Simulation summary

| Compound | Symmetry | Functional | Density [g/cm³] | Mean distance to the nearest neighbour [Å] | Lattice constant a [Å] | Lattice constant b [Å] | Lattice constant c [Å] | Mean distance from the Zn site to its first shell of neighbours [Å] |
|---|---|---|---|---|---|---|---|---|
| orthorhombic Zn4S5F3 | No. 44 | GGA-PBE | 3.416 | 2.090 | 7.018 | 7.501 | 8.843 | 2.250 |